According to PBEsol + harmonic transition-state theory on rescaled r2SCAN geometries and vibrations, oxygen interstitial migration in Ru (P63/mmc, no. 194) (in the (001) plane, where transport is slowest) (remark: the same calculation in r2SCAN missed its lab check on diffusivities; reaching this path from the most stable site may cost more) has a base-10 logarithm of the diffusivity D (m²/s) at 100 °C of -24.9, a base-10 logarithm of the diffusivity D (m²/s) at 400 °C of -16.6, a base-10 logarithm of the diffusivity D (m²/s) at 800 °C of -12.7, an Arrhenius activation energy E_a of diffusion at 400 °C of 1.39 eV and a log10 D_0 (D_0 in m²/s, T = 400 °C) of -6.2.
According to RPBE + harmonic transition-state theory on rescaled r2SCAN geometries and vibrations, fluorine interstitial migration in TiAl (P4/mmm, no. 123) (in the (001) plane, where transport is slowest) (remark: not checked against measurements; run without spin, though r2SCAN would give the crystal moments) has a base-10 logarithm of the diffusivity D (m²/s) at 100 °C of -13.8, a base-10 logarithm of the diffusivity D (m²/s) at 400 °C of -10.6, a base-10 logarithm of the diffusivity D (m²/s) at 800 °C of -9.1, an Arrhenius activation energy E_a of diffusion at 400 °C of 0.54 eV and a log10 D_0 (D_0 in m²/s, T = 400 °C) of -6.5.
According to r2SCAN + harmonic transition-state theory, H migration by the interstitial mechanism in W (Im-3m) (no tunneling) (remark: this method missed its lab check on activation energies) has a base-10 logarithm of the diffusivity D (m²/s) at 100 °C of -9.6, a base-10 logarithm of the diffusivity D (m²/s) at 400 °C of -8.3, a base-10 logarithm of the diffusivity D (m²/s) at 800 °C of -7.7, an Arrhenius activation energy E_a of diffusion at 400 °C of 0.22 eV and a log10 D_0 (D_0 in m²/s, T = 400 °C) of -6.7.
At the PBEsol + harmonic transition-state theory on rescaled r2SCAN geometries and vibrations level, iodine interstitial migration in Rh (Fm-3m, no. 225) (I kicks out Rh and takes its lattice site en route) (remark: not checked against measurements; the small cell strains the interstitial, raising its energy; the small cell strains the saddle, raising its energy; one saddle of the network is mostly a move of host atoms, with an assumed prefactor; the barrier differs much at the rougher settings that chose the path; most of the impurity would be trapped at vacancies, so a measured diffusivity would be lower) shows a base-10 logarithm of the diffusivity D (m²/s) at 100 °C of -16.7, a base-10 logarithm of the diffusivity D (m²/s) at 400 °C of -12.1, a base-10 logarithm of the diffusivity D (m²/s) at 800 °C of -10.0, an Arrhenius activation energy E_a of diffusion at 400 °C of 0.75 eV and a log10 D_0 (D_0 in m²/s, T = 400 °C) of -6.4.
At the r2SCAN + harmonic transition-state theory level, hydrogen interstitial migration in NbAl3 (I4/mmm, no. 139) (∥ [001], direction of lowest diffusivity, no quantum tunneling) (remark: not checked against measurements) shows a base-10 logarithm of the diffusivity D (m²/s) at 100 °C of -19.0, a base-10 logarithm of the diffusivity D (m²/s) at 400 °C of -12.8, a base-10 logarithm of the diffusivity D (m²/s) at 800 °C of -9.9, an Arrhenius activation energy E_a of diffusion at 400 °C of 1.04 eV and a log10 D_0 (D_0 in m²/s, T = 400 °C) of -5.0.
At the r2SCAN + harmonic transition-state theory level, helium interstitial migration in CuAl2 (I4/mcm, no. 140) (in the (001) plane, where transport is slowest) (remark: not checked against measurements; most of the impurity would be trapped at vacancies, so a measured diffusivity would be lower) shows a base-10 logarithm of the diffusivity D (m²/s) at 100 °C of -22.0, a base-10 logarithm of the diffusivity D (m²/s) at 400 °C of -14.9, a base-10 logarithm of the diffusivity D (m²/s) at 800 °C of -11.6, an Arrhenius activation energy E_a of diffusion at 400 °C of 1.18 eV and a log10 D_0 (D_0 in m²/s, T = 400 °C) of -6.1.
According to PBEsol + harmonic transition-state theory on rescaled r2SCAN geometries and vibrations, oxygen interstitial migration in TiSi2 (Cmcm, no. 63) (along the [001] axis of maximum diffusivity) (remark: not checked against measurements; most of the impurity would be trapped at vacancies, so a measured diffusivity would be lower; reaching this path from the most stable site may cost more) has a base-10 logarithm of the diffusivity D (m²/s) at 100 °C of -15.3, a base-10 logarithm of the diffusivity D (m²/s) at 400 °C of -11.3, a base-10 logarithm of the diffusivity D (m²/s) at 800 °C of -9.4, an Arrhenius activation energy E_a of diffusion at 400 °C of 0.67 eV and a log10 D_0 (D_0 in m²/s, T = 400 °C) of -6.3.
At the PBEsol + harmonic transition-state theory on rescaled RPBE geometries and vibrations level, O migration by the interstitial mechanism in Co (P63/mmc) (ferromagnetic, in the fastest direction, nearly isotropic) (remark: the same calculation in RPBE missed its lab check on diffusivities) shows a base-10 logarithm of the diffusivity D (m²/s) at 100 °C of -20.1, a base-10 logarithm of the diffusivity D (m²/s) at 400 °C of -14.0, a base-10 logarithm of the diffusivity D (m²/s) at 800 °C of -11.1, an Arrhenius activation energy E_a of diffusion at 400 °C of 1.02 eV and a log10 D_0 (D_0 in m²/s, T = 400 °C) of -6.3.
At the r2SCAN+rVV10 + harmonic transition-state theory on rescaled r2SCAN geometries and vibrations level, hydrogen interstitial migration in OsAl (Pm-3m, no. 221) (quantum tunnelling not included) (remark: not checked against measurements) shows a base-10 logarithm of the diffusivity D (m²/s) at 100 °C of -9.5, a base-10 logarithm of the diffusivity D (m²/s) at 400 °C of -8.2, a base-10 logarithm of the diffusivity D (m²/s) at 800 °C of -7.6, an Arrhenius activation energy E_a of diffusion at 400 °C of 0.22 eV and a log10 D_0 (D_0 in m²/s, T = 400 °C) of -6.5.
At the r2SCAN+rVV10 + harmonic transition-state theory on rescaled r2SCAN geometries and vibrations level, carbon interstitial migration in Ti2N (P42/mnm, no. 136) (at rest C takes a site of N and pushes that atom out, in the slowest direction, within the (001) plane) (remark: not checked against measurements; the lowest interstitial has a host atom off its site, which may take a high barrier to reach; in the undisturbed crystal it would dissolve less, bind to vacancies much more strongly and perhaps move faster; reaching this path from the most stable site may cost more) shows a base-10 logarithm of the diffusivity D (m²/s) at 100 °C of -46.9, a base-10 logarithm of the diffusivity D (m²/s) at 400 °C of -29.4, a base-10 logarithm of the diffusivity D (m²/s) at 800 °C of -21.4, an Arrhenius activation energy E_a of diffusion at 400 °C of 2.90 eV and a log10 D_0 (D_0 in m²/s, T = 400 °C) of -7.7.
According to PBEsol + harmonic transition-state theory on rescaled r2SCAN geometries and vibrations, O migration by the interstitial mechanism in Ni3Al (Pm-3m) (remark: not checked against measurements; run without spin, though r2SCAN would give the crystal moments) has a base-10 logarithm of the diffusivity D (m²/s) at 100 °C of -18.5, a base-10 logarithm of the diffusivity D (m²/s) at 400 °C of -13.1, a base-10 logarithm of the diffusivity D (m²/s) at 800 °C of -10.6, an Arrhenius activation energy E_a of diffusion at 400 °C of 0.89 eV and a log10 D_0 (D_0 in m²/s, T = 400 °C) of -6.4.
According to PBEsol + harmonic transition-state theory on rescaled r2SCAN geometries and vibrations, H migration by the interstitial mechanism in TiC (Fm-3m) (no tunneling) (remark: not checked against measurements; most of the impurity would be trapped at vacancies, so a measured diffusivity would be lower) has a base-10 logarithm of the diffusivity D (m²/s) at 100 °C of -8.9, a base-10 logarithm of the diffusivity D (m²/s) at 400 °C of -7.8, a base-10 logarithm of the diffusivity D (m²/s) at 800 °C of -7.2, an Arrhenius activation energy E_a of diffusion at 400 °C of 0.21 eV and a log10 D_0 (D_0 in m²/s, T = 400 °C) of -6.2.
At the PBEsol + harmonic transition-state theory on rescaled r2SCAN geometries and vibrations level, oxygen interstitial migration in Ti2AlC (P63/mmc, no. 194) ([001] direction, where diffusivity is lowest) (remark: not checked against measurements; one saddle of the network is mostly a move of host atoms, with an assumed prefactor; reaching this path from the most stable site may cost more) shows a base-10 logarithm of the diffusivity D (m²/s) at 100 °C of -65.6, a base-10 logarithm of the diffusivity D (m²/s) at 400 °C of -38.9, a base-10 logarithm of the diffusivity D (m²/s) at 800 °C of -26.5, an Arrhenius activation energy E_a of diffusion at 400 °C of 4.43 eV and a log10 D_0 (D_0 in m²/s, T = 400 °C) of -5.7.
According to RPBE + harmonic transition-state theory on rescaled r2SCAN geometries and vibrations, sulfur interstitial migration in TiN (Fm-3m, no. 225) (in its equilibrium configuration S kicks out a host N atom and occupies its site) (remark: not checked against measurements; the small cell strains the interstitial, raising its energy; the small cell strains the saddle, raising its energy; most of the impurity would be trapped at vacancies, so a measured diffusivity would be lower) has a base-10 logarithm of the diffusivity D (m²/s) at 100 °C of -43.1, a base-10 logarithm of the diffusivity D (m²/s) at 400 °C of -26.9, a base-10 logarithm of the diffusivity D (m²/s) at 800 °C of -19.4, an Arrhenius activation energy E_a of diffusion at 400 °C of 2.69 eV and a log10 D_0 (D_0 in m²/s, T = 400 °C) of -6.8.
At the PBEsol + harmonic transition-state theory on rescaled RPBE geometries and vibrations level, C migration by the interstitial mechanism in Fe (Im-3m) (ferromagnetic) (remark: the same calculation in RPBE missed its lab check on diffusivities) shows a base-10 logarithm of the diffusivity D (m²/s) at 100 °C of -17.8, a base-10 logarithm of the diffusivity D (m²/s) at 400 °C of -12.9, a base-10 logarithm of the diffusivity D (m²/s) at 800 °C of -10.6, an Arrhenius activation energy E_a of diffusion at 400 °C of 0.81 eV and a log10 D_0 (D_0 in m²/s, T = 400 °C) of -6.8.
At the r2SCAN+rVV10 + harmonic transition-state theory on rescaled r2SCAN geometries and vibrations level, boron interstitial migration in Pt (Fm-3m, no. 225) (remark: the same calculation in r2SCAN missed its lab check on diffusivities; run without spin, though r2SCAN would give the crystal moments) shows a base-10 logarithm of the diffusivity D (m²/s) at 100 °C of -23.0, a base-10 logarithm of the diffusivity D (m²/s) at 400 °C of -15.5, a base-10 logarithm of the diffusivity D (m²/s) at 800 °C of -12.0, an Arrhenius activation energy E_a of diffusion at 400 °C of 1.25 eV and a log10 D_0 (D_0 in m²/s, T = 400 °C) of -6.1.
At the RPBE + harmonic transition-state theory on rescaled r2SCAN geometries and vibrations level, an extra O atom in amorphous Ru37Ta37N26 (mean over cells, no tunneling) (remark: not checked against measurements; an unconverged hop may be higher; for H in metallic glasses such barriers are mostly above the measured ones; a learned potential made the glass; may be off by several orders of magnitude) shows a lg(D/(m²·s⁻¹)) at 25 °C of -45.1, a lg(D/(m²·s⁻¹)) at 100 °C of -37.4 and a lg(D/(m²·s⁻¹)) at 400 °C of -23.7.
At the r2SCAN+rVV10 + harmonic transition-state theory on rescaled r2SCAN geometries and vibrations level, boron interstitial migration in RhSi (Pnma, no. 62) ([010] direction, where diffusivity is lowest) (remark: not checked against measurements) shows a base-10 logarithm of the diffusivity D (m²/s) at 100 °C of -27.0, a base-10 logarithm of the diffusivity D (m²/s) at 400 °C of -17.8, a base-10 logarithm of the diffusivity D (m²/s) at 800 °C of -13.5, an Arrhenius activation energy E_a of diffusion at 400 °C of 1.53 eV and a log10 D_0 (D_0 in m²/s, T = 400 °C) of -6.3.
At the RPBE + harmonic transition-state theory on rescaled r2SCAN geometries and vibrations level, an additional F atom in a-WN (without quantum tunnelling, averaged across cells) (remark: not checked against measurements; a cell of the glass isn't fully settled; for H in metallic glasses such barriers are mostly above the measured ones; a learned potential made the glass; may be off by several orders of magnitude) shows a lg(D/(m²·s⁻¹)) at 25 °C of -50.2, a lg(D/(m²·s⁻¹)) at 100 °C of -41.4 and a lg(D/(m²·s⁻¹)) at 400 °C of -26.0.
According to r2SCAN + harmonic transition-state theory, hydrogen interstitial migration in IrO2 (P42/mnm, no. 136) (without tunneling correction, fastest diffusion direction [001]) (remark: not checked against measurements) has a base-10 logarithm of the diffusivity D (m²/s) at 100 °C of -17.0, a base-10 logarithm of the diffusivity D (m²/s) at 400 °C of -12.1, a base-10 logarithm of the diffusivity D (m²/s) at 800 °C of -9.8, an Arrhenius activation energy E_a of diffusion at 400 °C of 0.83 eV and a log10 D_0 (D_0 in m²/s, T = 400 °C) of -5.9.
At the r2SCAN + harmonic transition-state theory level, H migration by the interstitial mechanism in Ti (P63/mmc) (no tunneling, in the slowest direction, nearly isotropic) (remark: this method missed its lab check on activation energies) shows a base-10 logarithm of the diffusivity D (m²/s) at 100 °C of -14.0, a base-10 logarithm of the diffusivity D (m²/s) at 400 °C of -10.5, a base-10 logarithm of the diffusivity D (m²/s) at 800 °C of -8.9, an Arrhenius activation energy E_a of diffusion at 400 °C of 0.58 eV and a log10 D_0 (D_0 in m²/s, T = 400 °C) of -6.1.
According to PBEsol + harmonic transition-state theory on rescaled r2SCAN geometries and vibrations, chlorine interstitial migration in Ta2N (P-31m, no. 162) (at rest Cl takes a site of N and pushes that atom out, in the slowest direction, along [001]) (remark: not checked against measurements; the lowest interstitial has a host atom off its site, which may take a high barrier to reach; the small cell strains the saddle, raising its energy; most of the impurity would be trapped at vacancies, so a measured diffusivity would be lower; reaching this path from the most stable site may cost more) has a base-10 logarithm of the diffusivity D (m²/s) at 100 °C of -36.9, a base-10 logarithm of the diffusivity D (m²/s) at 400 °C of -23.4, a base-10 logarithm of the diffusivity D (m²/s) at 800 °C of -17.1, an Arrhenius activation energy E_a of diffusion at 400 °C of 2.24 eV and a log10 D_0 (D_0 in m²/s, T = 400 °C) of -6.6.
At the r2SCAN+rVV10 + harmonic transition-state theory on rescaled r2SCAN geometries and vibrations level, boron interstitial migration in NiAl (Pm-3m, no. 221) (remark: not checked against measurements; one hop wasn't confirmed by a DFT saddle, so a barrier may be higher; a lower path may have been missed; most of the impurity would be trapped at vacancies, so a measured diffusivity would be lower) shows a base-10 logarithm of the diffusivity D (m²/s) at 100 °C of -10.3, a base-10 logarithm of the diffusivity D (m²/s) at 400 °C of -8.9, a base-10 logarithm of the diffusivity D (m²/s) at 800 °C of -8.3, an Arrhenius activation energy E_a of diffusion at 400 °C of 0.23 eV and a log10 D_0 (D_0 in m²/s, T = 400 °C) of -7.2.
According to r2SCAN+rVV10 + harmonic transition-state theory on rescaled r2SCAN geometries and vibrations, hydrogen interstitial migration in Pd (Fm-3m, no. 225) (quantum tunnelling not included) (remark: the same calculation in r2SCAN missed its lab check on activation energies; run without spin, though r2SCAN would give the crystal moments) has a base-10 logarithm of the diffusivity D (m²/s) at 100 °C of -10.1, a base-10 logarithm of the diffusivity D (m²/s) at 400 °C of -8.8, a base-10 logarithm of the diffusivity D (m²/s) at 800 °C of -8.3, an Arrhenius activation energy E_a of diffusion at 400 °C of 0.20 eV and a log10 D_0 (D_0 in m²/s, T = 400 °C) of -7.3.